titanium disilicide [Fddd], randomly distributed substitutional Ir on Ti sites, 11.9 per 100 lattice sites, or 36% of the Ti sites, atoms at rest, averaged over directions by r²SCAN + Kubo-Greenwood on PBEsol geometries (remark: a cell changed shape, which a film might not allow) -> residual resistivity 286 μΩ cm, residual resistivity per defect concentration 24 μΩ cm per % of sites